First-principles data

Compound; Case; Functional; Remark; Result
clean copper (111) surface; ordered monolayer of the thiol C11H25NS (R-SH → RS* + ½ H2, R = 11-aminoundecyl), areal density 4.55 nm⁻², 1-molecule supercell; r²SCAN+rVV10 on rev-vdW-DF2 geometries; "not checked against measurements; without the metal adatoms that real thiolates bind"; SAM formation energy per molecule vs the unfunctionalized surface and gas-phase precursor (negative if exothermic) -2.30 eV
bare (-111)-oriented monoclinic HfO2 surface; ordered monolayer of the alcohol C4H10O (R-OH → RO* + H*, R = butyl, H* on a surface anion), areal density 4.58 nm⁻², 2-molecule supercell; rev-vdW-DF2; "not checked against measurements; protons moved, so the layer isn't quite the equation's product"; "SAM formation energy per molecule vs the unfunctionalized surface and gas-phase precursor (negative if exothermic) -1.69 eV; energy change per unit area on reaction of the gas with the uncoated surface (negative if energy is released) -7.7 eV/nm²"
clean molybdenum (110) surface; ordered monolayer of the carboxylic acid C7H6O2 (R-COOH → RCOO* + ½ H2, R = phenyl), areal density 4.77 nm⁻², 2-molecule supercell; rev-vdW-DF2; "not checked against measurements; a carboxylate has bent over, and binds through its carbon too"; "SAM formation energy per molecule vs the unfunctionalized surface and gas-phase precursor (negative if exothermic) -2.52 eV; energy change per unit area on reaction of the gas with the uncoated surface (negative if energy is released) -12.0 eV/nm²"
surface-hydroxylated alpha-Al2O3(0001) with bridged OH groups at an areal density of 15.3 nm⁻²; ordered monolayer of the aminosilane C8H21NSi (O-H* + R-SiMe2(NMe2) → O-SiMe2R* + HNMe2, R = butyl), areal density 2.56 nm⁻², 2-molecule supercell; optB88-vdW on rev-vdW-DF2 geometries; not checked against measurements; SAM formation energy per molecule vs the unfunctionalized surface and gas-phase precursor (negative if exothermic) -0.86 eV
clean ruthenium (0001) surface; ordered monolayer of the carboxylic acid C11H5F17O2 (R-COOH → RCOO* + ½ H2, R = 1H,1H,2H,2H-perfluorodecyl), areal density 2.27 nm⁻², 1-molecule supercell; r²SCAN+rVV10 on rev-vdW-DF2 geometries; not checked against measurements; "SAM formation energy per molecule vs the unfunctionalized surface and gas-phase precursor (negative if exothermic) -2.13 eV; Φ_bare 5.16 eV"
pristine (101) face of TiO2 in the anatase structure; ordered monolayer of the alcohol C4H10O (R-OH → RO* + H*, R = butyl, H* on a surface anion), areal density 5.17 nm⁻², 2-molecule supercell; BEEF-vdW on rev-vdW-DF2 geometries; "not checked against measurements; protons moved, so the layer isn't quite the equation's product"; SAM formation energy per molecule vs the unfunctionalized surface and gas-phase precursor (negative if exothermic) -0.83 eV